DFT results

titanium aluminum nitride TiAlN₂ (space group No. 141), V_N–B complex, boron with 3 Ti and 3 Al in its coordination shell by r2SCAN → closest B-Ti contact 2.06 Å, closest B-Al contact 2.07 Å, B offset from the closest perfect-lattice N position (a vacancy) 0.08 Å
reaction Ir(C2H4)2(acac)* + O* → Ir(C2H4)2* + CH3C(O)2CHC(CH3)O* on Ir(111) precovered with 7.4 O per nm², 1.61 nm² cell, acac: acetylacetonate by r²SCAN+rVV10//rev-vdW-DF2 (remark: the same calculation in rev-vdW-DF2 missed its lab check on clean surfaces' barriers; only an estimate, as no saddle converged) → transition-state energy relative to the separately adsorbed reactants 2.22 eV